PBEsol predicts that rhombohedral Ta2NbW2C5 in R-3m, #166 (P = 10 GPa) has a density of states within about 0.2 eV of the Fermi energy of 0.312 states/eV per atom.